Simulation summary

r²SCAN gives TiTaMo6 (space group Amm2) a mass per unit volume of 10.54 g/cm^3, a ⟨d$_{NN}$⟩ of 2.728 Å, a length of lattice vector a of 4.484 Å, a cell length b of 6.329 Å, a unit-cell parameter c of 8.932 Å and a ⟨d$_{NN}$⟩ (Mo site, 8-fold coordination) of 2.739 Å.